Calculated properties

magnesium metaborate [I4/m]
functional: r²SCAN
me*: 0.62 m_0